{"formula": "NiSi", "sg": "Pmmn", "case": "at 12 GPa", "xc": "GGA-PBE", "lowest Γ-point phonon frequency excluding acoustic modes (imaginary reported as negative) [cm⁻¹]": 188.9}
{"formula": "Pt3Cu", "sg": "Pmmm", "xc": "AM05", "V/N [Å³/atom]": 14.2}
{"formula": "SnSi2Ge3", "sg": "I-4m2", "case": "biaxially strained by +1.5% in the (001) plane", "xc": "PET-OMAD-S (machine-learned potential)", "V/N [Å³/atom]": 23.8}
{"formula": "W2Mo3", "sg": "C2/m", "case": "uniaxial strain ∥ [001]: -1%", "xc": "r²SCAN", "DOS near E_F (about ±0.2 eV) [states/eV per atom]": 0.514, "E(ε) − E(0) [meV/atom]": 1.658, "σ (uniaxial, tension positive) [GPa]": -3.331}
{"formula": "BaSr2Ti3O9", "sg": "P-3m1", "case": "+2.25% (0001) biaxial strain, out-of-plane dimension fixed", "xc": "GGA-PBEsol", "remark": "without LO-TO splitting", "highest Γ-point phonon frequency [cm⁻¹]": 737}
{"formula": "AlB5N6", "sg": "Amm2", "case": "at 2 GPa", "xc": "rev-vdW-DF2", "remark": "doubtful", "CBM effective mass [mₑ]": 0.87}
{"formula": "AuAg12In3", "sg": "Pmmm", "xc": "r²SCAN", "a [Å]": 4.175, "lattice parameter b [Å]": 5.913, "c-axis length [Å]": 11.75, "volumetric mass density [g/cc]": 10.51, "average nearest-neighbor distance [Å]": 2.919, "shortest Ag–neighbor distance in the first coordination shell [Å]": 2.884}
{"formula": "In3GaAl2N6", "sg": "P3m1", "xc": "PET-OMat-S (machine-learned potential)", "bulk modulus [GPa]": 144}
{"formula": "Li2S3", "sg": "Cmc2_1", "xc": "r²SCAN", "hole effective mass m_h* harmonically averaged over directions [mₑ]": 1.345}
{"formula": "Sr2InTaO6", "sg": "I4/m", "xc": "r²SCAN", "relative total energy (C2/m phase taken as zero) [meV/atom]": 3.15}
{"formula": "ScInN2", "sg": "P3m1", "xc": "GGA-PBEsol", "computed E_g^dir [eV]": 1.440}
{"formula": "zinc-blende CdS", "sg": "F-43m", "xc": "GGA-PBEsol", "remark": "doubtful", "ε(0)": 10.1, "experiment": "CdS (P63mc): static permittivity = 9.12"}
{"formula": "In4P3As", "sg": "I-42m", "xc": "GGA-PBEsol", "CBM effective mass [mₑ]": 0.03}
{"formula": "K2VO3F", "sg": "Pnma", "xc": "PBE+U", "a [Å]": 8.063, "lattice parameter b [Å]": 6.344, "c-axis length [Å]": 10.46}
{"formula": "NbW3Se8", "sg": "Imm2", "case": "at 2 GPa", "xc": "GGA-PBE", "remark": "doubtful", "DOS near E_F (about ±0.4 eV) [states/eV per atom]": 0.264}
{"formula": "MgZnO2", "sg": "R-3m", "case": "uniaxial strain ∥ [11-20]: -1%", "xc": "GGA-PBEsol", "lowest Γ-point phonon frequency excluding acoustic modes (imaginary reported as negative) [cm⁻¹]": 107.3, "orientationally averaged electronic relative permittivity ε_r,∞": 4.097, "long-wavelength index of refraction (isotropic average)": 2.024}